First-principles data

At the r2SCAN level, NiCo(011̄5) (R3̄m) shows a surface formation energy of 2.54 J/m². According to r2SCAN, rhombohedral Cr₂S₃ (R3̄) has a bulk modulus B0 of 73 GPa. According to r2SCAN, Fe₅Mn₅Si₆ (Amm2) has a volume per atom of 12.0 Å3/atom. At the r2SCAN level, hexagonal NiMg₂(202̄3) (P6₂22) (no spin) shows a surface formation energy of 1.20 J/m². According to r2SCAN, TiZr₂C₂ (C2/m) has a volume per atom of 14.6 Å3/atom. According to r2SCAN, the (105) surface of SrReO4 (I41/a) has a surface formation energy of 0.71 J/m². At the r2SCAN with spin-orbit coupling, self-consistent level, CoFe₆Si (R3̄m) shows a self-consistent r2SCAN magnetocrystalline anisotropy constant K of 0.99 MJ/m³ and a MAE per magnetic atom (r2SCAN, self-consistent) of 0.081 meV. According to r2SCAN, Cu₂SiSeS₂(010) (Imm2) has a surface formation energy of 0.38 J/m².